DFT results

KGdTe4 (P4/nbm); HSE06; computed Eg^dir 0.89 eV; computed band gap with SOC 0.68 eV
Zn8Ag2Cu (C2/m); r2SCAN; reflectivity for light of wavelength 450 nm 75 %; reflectivity for light of wavelength 550 nm 77 %; reflectivity for light of wavelength 633 nm 78 %; reflectivity for light of wavelength 650 nm 79 %